* Sr5N2S2 [C2/m]: HSE06 calculated lowest direct bandgap 1.78 eV, calculated electronic band gap Eg with SOC included 1.67 eV
* SbP3O9 [Cc]: HSE06 calculated lowest direct bandgap 6.13 eV, calculated electronic band gap Eg with SOC included 5.97 eV, calculated minimum direct band gap with spin-orbit coupling 6.05 eV
* CsCaTbCl6 [P312]: HSE06 (remark: 4f levels left out) calculated lowest direct bandgap 7.01 eV
* Ca4PI5 [C2/m]: HSE06 calculated lowest direct bandgap 2.97 eV, calculated electronic band gap Eg with SOC included 2.88 eV, calculated minimum direct band gap with spin-orbit coupling 2.95 eV